DFT results

When T2-Al2MgC2 is calculated with derived from a search for surface states (r2SCAN), the share of the crystal's semilocal gap that the face keeps is 98 %.
We ran r2SCAN on Zr5Rh2In4 in Pbam and found that its formation energy is -0.65 eV/atom.